Computed values

| formula | symmetry | method | mean altermagnetic spin-splitting energy calculated with the HSE06 hybrid functional [eV] |
|---|---|---|---|
| MnCrO2(OH)2 | Cc | a test of r2SCAN+U's magnetic order (no splitting calculated) | 0.000 |